DFT results

Zn<sub>3</sub>Se<sub>2</sub>Te in No. 9 by LDA => calculated largest spacing between adjacent energy levels near the Fermi level 0.925 eV, calculated energy of the lowest unoccupied state relative to the highest occupied state 0.925 eV
Sr<sub>2</sub>Ta<sub>2</sub>O<sub>7</sub> in No. 12 by HISS => calculated largest spacing between adjacent energy levels near the Fermi level 6.990 eV, calculated energy of the lowest unoccupied state relative to the highest occupied state 6.990 eV; vs experiment: Sr2Ta2O7 (Cmcm): band gap = 4.5 eV